{"compound": "GaIn5P2Sb4", "space_group": "Cm", "method": "r2SCAN+D3(BJ)", "volume [Å³ per atom]": 30.3}
{"compound": "GaIn3Te2SeS", "space_group": "Cm", "method": "HSE06+D3(BJ)", "volume [Å³ per atom]": 29.6}